Calculated properties

compound, system, method, remark, result
gaseous CrBr⁻, "septet, anion of: chromium monobromide", ωB97X-D3(BJ), a ground state's spin is unsure, d(Cr–Br) 2.559 Å
gaseous CrBr3, -, PBE0-D3(BJ), -, Cr-Br bond length (central atom to ligand) 2.269 Å; IAO atomic charge at the Cr centre 1.09 e; net atomic charge of the central chromium atom by Bader partitioning 1.40 e